Relaxed structures from a DFT study of N on C's site next to S on C's site in C (Fd-3m)

They can include metastable forms and reference structures, such as a clean host or a free molecule. Learned potentials proposed many of the starting structures, and made any amorphous part.

A periodic cell (C254NS, charge +2, net moment 1 μB), relaxed in HSE06:
256
Lattice="-7.0913 7.0913 7.0913 7.0913 -7.0913 7.0913 7.0913 7.0913 -7.0913" pbc="T T T"
C 6.203 6.202 -6.199
C 7.084 5.321 -5.315
C 5.317 7.091 -5.315
C 6.2 4.433 -4.431
C 4.43 6.204 -4.43
C 3.547 3.545 -3.545
C 7.084 3.548 -3.543
C 5.316 5.319 -3.544
C 2.664 2.659 -2.657
C 6.202 2.66 -2.658
C 4.431 4.431 -2.659
C 7.966 4.438 -2.656
C 6.201 6.207 -2.659
C 4.43 7.977 -2.662
C 9.722 2.66 -2.636
C 3.549 1.774 -1.772
C 7.089 1.775 -1.772
C 10.652 1.777 -1.769
C 1.777 3.542 -1.769
C 5.317 3.547 -1.771
C 8.847 3.551 -1.756
C 3.544 5.314 -1.776
C 7.085 5.322 -1.768
C 5.315 7.091 -1.775
C 3.542 8.862 -1.78
C 2.665 0.888 -0.883
C 6.205 0.89 -0.888
C 0.904 2.658 -0.868
C 4.433 2.66 -0.885
C 7.97 2.66 -0.88
C 2.66 4.43 -0.886
C 6.203 4.433 -0.883
C 4.431 6.198 -0.893
C 2.652 7.974 -0.898
C 0.006 -0.006 0.012
C 3.548 0.006 -0.002
C 7.095 0.006 -0.004
C 10.64 -0.004 0.005
C 1.783 1.772 0.01
C 5.319 1.775 0
C 8.867 1.775 0
C 0.003 3.542 0.005
C 3.547 3.545 0.001
C 7.088 3.546 0.004
C 1.77 5.313 -0.002
C 5.316 5.319 0.003
C 3.539 7.075 -0.017
C 1.743 8.86 -0.029
C 2.61 9.756 0.838
C 2.654 -0.876 0.882
C 6.208 -0.875 0.88
C 9.752 -0.887 0.888
C 0.889 0.888 0.893
C 4.433 0.891 0.886
C 7.981 0.888 0.885
C 11.523 0.884 0.891
C -0.885 2.659 0.891
C 2.664 2.66 0.892
C 6.204 2.659 0.888
C 9.751 2.658 0.888
C 0.886 4.43 0.888
C 4.432 4.43 0.888
C 7.977 4.43 0.888
C 2.656 6.197 0.883
C 6.208 6.205 0.892
C 0.874 7.974 0.88
C 4.431 7.955 0.859
C 0.875 11.528 0.882
C 3.435 8.789 1.663
C 3.539 -1.75 1.767
C 7.107 -1.756 1.767
C 10.637 -1.774 1.774
C 1.77 0.006 1.776
C 5.32 0.007 1.77
C 8.868 0.003 1.772
C 0 1.774 1.777
C 3.547 1.775 1.775
C 7.092 1.774 1.772
C 10.637 1.772 1.775
C -1.773 3.545 1.775
C 1.773 3.545 1.774
C 5.318 3.544 1.774
C 8.865 3.544 1.774
C -0.004 5.314 1.772
C 3.544 5.313 1.772
C 7.094 5.314 1.777
C 1.755 7.075 1.767
C 5.314 7.087 1.788
C -0.008 8.862 1.77
C -1.776 10.635 1.775
C 1.75 10.643 1.767
C 9.752 -2.66 2.66
C 2.61 -2.61 2.654
C 6.227 -2.632 2.659
C 0.871 -0.872 2.66
C 4.43 -0.875 2.657
C 7.984 -0.88 2.659
C -0.89 0.89 2.661
C 2.658 0.891 2.661
C 6.205 0.889 2.658
C 9.751 0.887 2.659
C -2.659 2.658 2.659
C 0.887 2.66 2.661
C 4.432 2.659 2.66
C 7.978 2.658 2.658
C -0.887 4.431 2.659
C 2.66 4.43 2.66
C 6.206 4.427 2.66
C -2.658 6.204 2.658
C 0.879 6.198 2.659
C 4.434 6.195 2.662
C -0.889 7.977 2.658
C 2.631 7.955 2.659
C -2.66 9.75 2.66
C 0.874 9.752 2.657
C 5.317 -1.76 3.544
C 8.863 -1.776 3.544
C 1.743 -1.744 3.55
C -0.008 0.008 3.547
C 3.542 0.007 3.548
C 7.091 0.002 3.543
C 10.635 -0.002 3.545
C -1.775 1.774 3.545
C 1.772 1.775 3.547
C 5.317 1.774 3.545
C 8.863 1.772 3.543
C -3.544 3.543 3.544
C 0.001 3.547 3.545
C 3.546 3.544 3.546
C 7.091 3.542 3.545
C -1.772 5.319 3.543
C 1.776 5.319 3.544
C -3.543 7.091 3.545
C -0.003 7.091 3.543
C 3.56 7.087 3.542
C -1.774 8.865 3.545
C 1.759 8.865 3.544
C 3.435 -3.435 3.621
C 5.322 5.309 3.55
C 7.977 -2.664 4.436
C 2.652 -0.875 4.435
C 6.206 -0.883 4.433
C 9.749 -0.89 4.431
C 0.884 0.89 4.433
C 4.43 0.889 4.433
C 7.975 0.886 4.429
C -0.886 2.66 4.43
C 2.66 2.659 4.432
C 6.201 2.657 4.429
C 9.749 2.658 4.428
C -2.658 4.433 4.428
C 0.889 4.433 4.431
C 4.432 4.427 4.434
C 7.98 4.426 4.43
C -4.427 6.202 4.43
C -0.887 6.207 4.429
C 2.664 6.205 4.436
C 6.215 6.183 4.443
C -2.658 7.981 4.429
C 0.882 7.976 4.433
C 6.253 -4.463 4.481
C 4.431 -2.632 4.455
C 4.462 7.929 4.481
C 5.314 -3.561 5.322
C 3.539 -1.756 5.335
C 7.089 -1.776 5.317
C 1.768 0.006 5.323
C 5.315 0.002 5.319
C 8.86 -0.005 5.312
C 0 1.775 5.316
C 3.544 1.774 5.32
C 7.083 1.771 5.311
C -1.771 3.548 5.312
C 1.777 3.546 5.316
C 5.317 3.542 5.319
C 8.861 3.543 5.312
C -3.543 5.321 5.312
C 0.004 5.322 5.312
C 3.549 5.314 5.322
C 7.097 5.306 5.325
C -5.307 7.085 5.325
C -1.772 7.099 5.311
C 1.776 7.093 5.317
C 7.129 -5.332 5.357
C 5.332 7.053 5.357
C 6.215 -6.216 6.227
C 4.434 -4.435 6.215
C 2.656 -2.656 6.213
C 6.208 -2.664 6.205
C 0.884 -0.885 6.208
C 4.431 -0.88 6.212
C 7.975 -0.889 6.203
C -0.886 0.885 6.201
C 2.657 0.888 6.208
C 6.201 0.886 6.203
C -2.662 2.661 6.193
C 0.893 2.66 6.198
C 4.43 2.658 6.206
C 7.962 2.658 6.19
C -4.437 4.437 6.194
C -0.884 4.438 6.194
C 2.66 4.43 6.205
C 6.203 4.426 6.208
C -6.202 6.202 6.208
C -2.659 6.22 6.19
C 0.889 6.206 6.203
C 4.433 6.186 6.224
C 2.664 7.974 6.205
C 5.322 -5.323 7.101
C 3.544 -3.545 7.096
C 1.77 -1.771 7.096
C 5.316 -1.776 7.091
C -0.002 0.001 7.095
C 3.544 0.003 7.096
C 7.085 -0.005 7.087
C -1.775 1.774 7.079
C 1.772 1.775 7.095
C 5.316 1.772 7.091
C 3.546 3.544 7.093
C 7.084 3.543 7.089
C -3.552 3.552 7.069
C 0.016 3.551 7.074
C -5.32 5.319 7.091
C -1.769 5.347 7.063
C 1.777 5.321 7.089
C 5.319 5.308 7.102
C -2.666 4.481 7.929
C 4.432 -2.66 7.979
C 2.66 -0.887 7.979
C 6.203 -0.89 7.976
C 0.886 0.882 7.983
C 4.431 0.887 7.979
C -0.864 2.66 7.95
C 2.66 2.658 7.979
C 6.2 2.658 7.977
C 0.894 4.435 7.975
C 4.431 4.427 7.983
C -1.698 3.656 8.754
C 3.547 -1.774 8.865
C 1.777 -0.004 8.868
C 5.317 -0.002 8.863
C 0.003 1.777 8.88
C 3.547 1.772 8.865
C 1.777 3.546 8.863
S -2.717 2.716 9.694
C 2.664 -2.664 9.75
C 0.904 -0.905 9.752
C -0.838 0.837 9.782
C 2.664 0.884 9.751
C 0.896 2.656 9.753
C 1.783 -1.783 10.638
C 1.782 1.768 10.641
C 0.003 3.53 10.633
C 0.038 -0.039 10.651
N -1.58 1.579 10.831
C 0.908 0.876 11.534

A periodic cell (C254NS, charge +1), relaxed in HSE06:
256
Lattice="-7.0913 7.0913 7.0913 7.0913 -7.0913 7.0913 7.0913 7.0913 -7.0913" pbc="T T T"
C 6.203 6.2 -6.196
C 7.083 5.321 -5.314
C 5.317 7.09 -5.314
C 6.2 4.432 -4.429
C 4.43 6.203 -4.43
C 3.546 3.544 -3.544
C 7.084 3.549 -3.544
C 5.315 5.319 -3.543
C 2.663 2.658 -2.657
C 6.203 2.661 -2.658
C 4.431 4.431 -2.659
C 7.965 4.441 -2.656
C 6.2 6.208 -2.657
C 4.43 7.977 -2.661
C 9.728 2.666 -2.645
C 3.55 1.774 -1.772
C 7.091 1.776 -1.774
C 1.777 3.541 -1.767
C 5.317 3.548 -1.77
C 8.849 3.551 -1.76
C 3.544 5.315 -1.775
C 7.084 5.323 -1.767
C 5.315 7.092 -1.773
C 3.542 8.862 -1.78
C 2.668 0.888 -0.882
C 6.206 0.891 -0.89
C 0.915 2.654 -0.858
C 4.434 2.661 -0.885
C 7.973 2.66 -0.882
C 2.661 4.431 -0.886
C 6.203 4.435 -0.881
C 4.43 6.2 -0.891
C 2.65 7.975 -0.899
C 0.007 -0.008 0.016
C 3.549 0.008 -0.003
C 7.096 0.007 -0.005
C 10.641 -0.006 0.005
C 1.789 1.773 0.017
C 5.32 1.776 -0.001
C 8.87 1.774 -0.003
C 0.005 3.541 0.005
C 3.548 3.546 0.003
C 7.089 3.546 0.003
C 1.77 5.314 -0.002
C 5.317 5.322 0.006
C 3.54 7.079 -0.015
C 1.737 8.863 -0.035
C 2.601 9.756 0.829
C 2.654 -0.874 0.881
C 6.207 -0.874 0.878
C 9.751 -0.887 0.888
C 0.891 0.888 0.895
C 4.434 0.891 0.886
C 7.982 0.888 0.883
C 11.524 0.884 0.891
C -0.884 2.658 0.891
C 2.668 2.66 0.895
C 6.205 2.66 0.887
C 9.752 2.658 0.886
C 0.886 4.431 0.888
C 4.433 4.432 0.889
C 7.977 4.43 0.887
C 2.656 6.199 0.884
C 6.206 6.211 0.898
C 0.874 7.975 0.878
C 4.424 7.963 0.864
C 0.873 11.528 0.881
C 3.425 8.811 1.653
C 7.103 -1.758 1.767
C 10.636 -1.775 1.776
C 3.536 -1.747 1.763
C 1.769 0.008 1.777
C 5.32 0.007 1.769
C 8.867 0.002 1.772
C 0.001 1.774 1.777
C 3.549 1.776 1.777
C 7.093 1.773 1.771
C 10.638 1.771 1.774
C -1.772 3.544 1.774
C 1.775 3.546 1.776
C 5.319 3.545 1.774
C 8.866 3.543 1.772
C -0.002 5.315 1.772
C 3.546 5.316 1.774
C 7.096 5.313 1.778
C 1.758 7.079 1.767
C 5.314 7.097 1.798
C -0.008 8.862 1.769
C -1.776 10.632 1.777
C 1.746 10.646 1.763
C 9.75 -2.662 2.661
C 2.601 -2.602 2.654
C 6.219 -2.637 2.652
C 0.868 -0.868 2.662
C 4.428 -0.875 2.656
C 7.982 -0.882 2.658
C -0.891 0.89 2.662
C 2.658 0.891 2.662
C 6.205 0.888 2.657
C 9.751 0.886 2.658
C -2.658 2.657 2.659
C 0.887 2.661 2.661
C 4.433 2.659 2.661
C 7.978 2.657 2.657
C -0.886 4.431 2.659
C 2.661 4.432 2.661
C 6.207 4.427 2.66
C -2.658 6.203 2.657
C 0.881 6.2 2.658
C 4.436 6.199 2.663
C -0.889 7.977 2.657
C 2.637 7.963 2.652
C -2.66 9.749 2.661
C 0.874 9.754 2.656
C 5.314 -1.764 3.541
C 8.86 -1.779 3.544
C 1.737 -1.738 3.547
C -0.011 0.01 3.548
C 3.542 0.007 3.548
C 7.09 0 3.542
C 10.634 -0.003 3.545
C -1.775 1.774 3.545
C 1.772 1.776 3.548
C 5.317 1.773 3.544
C 8.863 1.77 3.543
C -3.542 3.541 3.543
C 0.002 3.548 3.545
C 3.547 3.545 3.547
C 7.092 3.541 3.544
C -1.771 5.319 3.543
C 1.779 5.322 3.544
C -3.542 7.09 3.544
C -0.001 7.092 3.542
C 3.571 7.097 3.542
C -1.774 8.865 3.544
C 1.763 8.868 3.541
C 3.425 -3.425 3.598
C 5.324 5.309 3.552
C 7.971 -2.671 4.434
C 4.424 -2.637 4.446
C 2.65 -0.874 4.435
C 6.203 -0.886 4.431
C 9.747 -0.891 4.43
C 0.882 0.891 4.434
C 4.43 0.888 4.433
C 7.974 0.884 4.427
C -0.886 2.661 4.43
C 2.66 2.66 4.433
C 6.2 2.656 4.428
C 9.75 2.657 4.427
C -2.657 4.432 4.427
C 0.891 4.435 4.43
C 4.433 4.427 4.435
C 7.982 4.423 4.43
C -4.424 6.2 4.43
C -0.885 6.208 4.428
C 2.67 6.211 4.434
C 6.219 6.176 4.447
C -2.657 7.982 4.428
C 0.885 7.979 4.431
C 4.497 7.926 4.483
C 5.314 -3.571 5.312
C 3.54 -1.758 5.331
C 7.087 -1.78 5.315
C 1.767 0.007 5.324
C 5.315 0 5.318
C 8.858 -0.005 5.312
C -0.001 1.776 5.318
C 3.543 1.773 5.321
C 7.081 1.77 5.308
C -1.771 3.549 5.311
C 1.776 3.546 5.317
C 5.316 3.541 5.32
C 8.861 3.541 5.31
C -3.542 5.321 5.31
C 0.005 5.323 5.312
C 3.55 5.313 5.324
C 7.098 5.302 5.326
C -5.303 7.084 5.326
C -1.771 7.101 5.308
C 1.78 7.094 5.315
C 3.571 8.868 5.312
C 7.145 -5.328 5.373
C 5.327 7.037 5.373
C 6.219 -6.22 6.234
C 4.436 -4.436 6.211
C 2.656 -2.657 6.211
C 6.206 -2.671 6.199
C 0.883 -0.883 6.21
C 4.43 -0.882 6.209
C 7.974 -0.891 6.202
C -0.888 0.887 6.204
C 2.655 0.888 6.21
C 6.2 0.884 6.201
C -2.663 2.663 6.193
C 0.89 2.66 6.2
C 4.43 2.657 6.206
C 7.959 2.657 6.186
C -4.438 4.437 6.192
C -0.884 4.441 6.193
C 2.66 4.43 6.205
C 6.203 4.423 6.21
C -6.201 6.201 6.209
C -2.657 6.223 6.186
C 0.891 6.208 6.202
C 4.436 6.176 6.234
C 2.67 7.975 6.199
C 5.324 -5.325 7.101
C 3.546 -3.547 7.093
C 1.77 -1.771 7.095
C 5.317 -1.779 7.088
C -0.004 0.003 7.099
C 3.544 0.002 7.095
C 7.084 -0.005 7.086
C -1.778 1.777 7.082
C 1.769 1.774 7.098
C 5.315 1.77 7.091
C 3.545 3.543 7.094
C 7.083 3.541 7.088
C -3.556 3.555 7.065
C 0.012 3.551 7.077
C -5.32 5.32 7.09
C 1.776 5.32 7.089
C 5.318 5.302 7.108
C -1.772 5.353 7.056
C -2.665 4.489 7.92
C 4.433 -2.662 7.977
C 2.661 -0.887 7.979
C 6.203 -0.891 7.974
C 0.88 0.884 7.989
C 4.431 0.886 7.979
C -0.873 2.666 7.956
C 2.658 2.658 7.98
C 6.2 2.657 7.977
C 0.892 4.435 7.975
C 4.431 4.423 7.987
C -1.721 3.666 8.744
C 3.548 -1.775 8.864
C 1.777 -0.006 8.869
C 5.317 -0.003 8.862
C -0.007 1.777 8.89
C 3.546 1.771 8.865
C 1.774 3.544 8.865
C 2.668 -2.668 9.75
S -2.717 2.717 9.693
C 0.915 -0.915 9.755
C -0.836 0.835 9.816
C 2.663 0.884 9.752
C 0.892 2.655 9.755
C 1.789 -1.79 10.637
C 0.054 -0.055 10.646
C 1.782 1.766 10.643
C -0.007 3.52 10.633
N -1.48 1.479 10.93
C 0.915 0.871 11.538
C -0.836 2.594 11.575

A periodic cell (C254NS, charge +2, net moment 1 μB), relaxed in DD-r2SCAN (17.3% exact exchange):
256
Lattice="-7.0913 7.0913 7.0913 7.0913 -7.0913 7.0913 7.0913 7.0913 -7.0913" pbc="T T T"
C 6.202 6.202 -6.198
C 7.084 5.321 -5.315
C 5.317 7.09 -5.314
C 6.2 4.432 -4.43
C 4.43 6.204 -4.43
C 3.546 3.544 -3.545
C 7.083 3.548 -3.543
C 5.315 5.318 -3.544
C 2.663 2.658 -2.657
C 6.201 2.66 -2.658
C 4.431 4.431 -2.659
C 7.965 4.438 -2.655
C 6.201 6.207 -2.658
C 4.43 7.976 -2.661
C 9.722 2.66 -2.636
C 3.548 1.773 -1.772
C 7.088 1.775 -1.772
C 10.651 1.777 -1.768
C 1.777 3.542 -1.769
C 5.316 3.547 -1.771
C 8.846 3.551 -1.756
C 3.544 5.314 -1.775
C 7.084 5.322 -1.768
C 5.315 7.09 -1.774
C 3.542 8.862 -1.779
C 2.664 0.888 -0.883
C 6.204 0.89 -0.888
C 0.904 2.657 -0.867
C 4.433 2.66 -0.885
C 7.97 2.659 -0.879
C 2.66 4.43 -0.886
C 6.202 4.433 -0.882
C 4.431 6.198 -0.892
C 2.652 7.974 -0.897
C 0.005 -0.006 0.013
C 3.548 0.006 -0.002
C 7.095 0.006 -0.003
C 10.64 -0.004 0.006
C 1.782 1.772 0.011
C 5.319 1.775 0
C 8.866 1.775 0
C 0.003 3.542 0.006
C 3.546 3.545 0.002
C 7.087 3.546 0.005
C 1.77 5.313 -0.002
C 5.316 5.318 0.004
C 3.539 7.075 -0.016
C 1.743 8.86 -0.028
C 2.609 9.756 0.838
C 2.654 -0.876 0.882
C 6.207 -0.875 0.881
C 9.751 -0.887 0.889
C 0.888 0.888 0.893
C 4.432 0.89 0.886
C 7.98 0.888 0.886
C 11.523 0.884 0.892
C -0.885 2.658 0.892
C 2.663 2.659 0.892
C 6.204 2.659 0.888
C 9.751 2.658 0.889
C 0.886 4.43 0.889
C 4.432 4.43 0.888
C 7.977 4.43 0.889
C 2.655 6.196 0.884
C 6.208 6.205 0.892
C 0.874 7.974 0.881
C 4.43 7.955 0.859
C 0.874 11.528 0.882
C 3.436 8.79 1.664
C 3.539 -1.75 1.767
C 7.107 -1.756 1.768
C 10.637 -1.774 1.775
C 1.769 0.006 1.776
C 5.32 0.007 1.771
C 8.867 0.003 1.773
C 0 1.773 1.777
C 3.547 1.775 1.776
C 7.092 1.774 1.772
C 10.637 1.772 1.775
C -1.773 3.544 1.775
C 1.773 3.545 1.775
C 5.318 3.544 1.774
C 8.864 3.544 1.774
C -0.004 5.314 1.773
C 3.544 5.313 1.773
C 7.094 5.313 1.777
C 1.755 7.075 1.768
C 5.313 7.087 1.789
C -0.008 8.862 1.771
C -1.776 10.634 1.776
C 1.749 10.643 1.767
C 9.751 -2.661 2.661
C 2.609 -2.61 2.654
C 6.227 -2.632 2.659
C 0.871 -0.872 2.661
C 4.429 -0.875 2.658
C 7.983 -0.88 2.659
C -0.891 0.889 2.662
C 2.658 0.89 2.661
C 6.205 0.889 2.659
C 9.751 0.886 2.66
C -2.659 2.658 2.66
C 0.886 2.66 2.661
C 4.432 2.659 2.661
C 7.978 2.658 2.659
C -0.888 4.431 2.66
C 2.659 4.43 2.661
C 6.206 4.427 2.66
C -2.659 6.204 2.659
C 0.879 6.198 2.659
C 4.434 6.194 2.663
C -0.89 7.976 2.659
C 2.631 7.955 2.659
C -2.66 9.75 2.661
C 0.874 9.752 2.658
C 5.316 -1.76 3.545
C 8.863 -1.776 3.544
C 1.743 -1.744 3.55
C -0.009 0.007 3.548
C 3.542 0.007 3.548
C 7.091 0.002 3.544
C 10.635 -0.002 3.545
C -1.775 1.774 3.545
C 1.772 1.775 3.547
C 5.316 1.773 3.545
C 8.863 1.771 3.544
C -3.544 3.543 3.544
C 0.001 3.547 3.545
C 3.546 3.544 3.547
C 7.091 3.542 3.545
C -1.772 5.318 3.544
C 1.775 5.318 3.544
C -3.543 7.09 3.545
C -0.003 7.09 3.544
C 3.56 7.087 3.542
C -1.775 8.865 3.545
C 1.759 8.865 3.545
C 3.436 -3.437 3.62
C 5.322 5.308 3.551
C 7.977 -2.664 4.437
C 2.652 -0.875 4.436
C 6.205 -0.883 4.434
C 9.748 -0.89 4.431
C 0.883 0.89 4.433
C 4.43 0.889 4.434
C 7.975 0.886 4.429
C -0.886 2.66 4.43
C 2.66 2.659 4.432
C 6.201 2.657 4.429
C 9.749 2.658 4.428
C -2.659 4.432 4.428
C 0.889 4.433 4.431
C 4.432 4.427 4.435
C 7.98 4.426 4.431
C -4.427 6.202 4.431
C -0.887 6.207 4.429
C 2.663 6.205 4.437
C 6.215 6.182 4.443
C -2.658 7.981 4.429
C 0.881 7.976 4.434
C 6.254 -4.462 4.483
C 4.43 -2.632 4.455
C 4.461 7.927 4.483
C 5.313 -3.561 5.323
C 3.539 -1.756 5.335
C 7.089 -1.776 5.318
C 1.768 0.006 5.323
C 5.315 0.002 5.32
C 8.859 -0.005 5.313
C 0 1.775 5.317
C 3.543 1.774 5.321
C 7.083 1.771 5.311
C -1.772 3.548 5.312
C 1.776 3.546 5.316
C 5.317 3.542 5.32
C 8.861 3.542 5.312
C -3.544 5.321 5.312
C 0.004 5.322 5.313
C 3.548 5.313 5.323
C 7.097 5.306 5.325
C -5.307 7.085 5.325
C -1.772 7.099 5.311
C 1.775 7.092 5.318
C 7.129 -5.332 5.358
C 5.331 7.052 5.358
C 6.215 -6.216 6.228
C 4.434 -4.435 6.216
C 2.655 -2.656 6.214
C 6.208 -2.664 6.206
C 0.884 -0.885 6.208
C 4.431 -0.88 6.212
C 7.975 -0.89 6.204
C -0.886 0.885 6.201
C 2.657 0.888 6.209
C 6.201 0.886 6.203
C -2.662 2.661 6.194
C 0.892 2.659 6.199
C 4.43 2.658 6.206
C 7.962 2.658 6.191
C -4.438 4.436 6.194
C -0.884 4.438 6.194
C 2.66 4.43 6.206
C 6.202 4.426 6.208
C -6.203 6.202 6.208
C -2.659 6.219 6.191
C 0.888 6.206 6.204
C 4.433 6.186 6.224
C 2.663 7.973 6.206
C 5.322 -5.323 7.102
C 3.544 -3.545 7.097
C 1.77 -1.771 7.097
C 5.316 -1.776 7.092
C -0.002 0.001 7.095
C 3.544 0.003 7.096
C 7.084 -0.005 7.088
C -1.775 1.774 7.079
C 1.772 1.775 7.095
C 5.315 1.771 7.092
C 3.545 3.544 7.093
C 7.084 3.542 7.089
C -3.553 3.551 7.069
C 0.016 3.551 7.075
C -5.32 5.319 7.091
C -1.77 5.347 7.063
C 1.777 5.32 7.09
C 5.318 5.308 7.102
C -2.666 4.481 7.929
C 4.432 -2.661 7.98
C 2.66 -0.887 7.98
C 6.202 -0.89 7.977
C 0.886 0.882 7.983
C 4.431 0.886 7.98
C -0.865 2.66 7.951
C 2.66 2.658 7.979
C 6.2 2.658 7.978
C 0.894 4.435 7.975
C 4.431 4.427 7.983
C -1.7 3.655 8.755
C 3.546 -1.774 8.865
C 1.777 -0.004 8.868
C 5.316 -0.002 8.863
C 0.003 1.777 8.88
C 3.546 1.772 8.866
C 1.777 3.546 8.864
S -2.718 2.717 9.693
C 2.663 -2.665 9.751
C 0.904 -0.905 9.753
C -0.837 0.836 9.781
C 2.663 0.884 9.752
C 0.896 2.656 9.754
C 1.782 -1.783 10.638
C 1.782 1.768 10.642
C 0.003 3.53 10.633
C 0.038 -0.039 10.651
N -1.581 1.58 10.83
C 0.908 0.876 11.534
